DFT results

Within r²SCAN, an O vacancy near the interface of HfO2 on Ga-terminated GaAs(001) (4.4 Å into the amorphous HfO2 from interface 2, the lower cation-terminated (001) face of GaAs against HfO2, at a site bonded to 3 Hf) (remark: one site in one model; shallow levels aren't counted; a lower structure may be missing) is found to have a stable charge state for E$_F$ from E$_V$ to E$_C$ in GaAs of 2 e.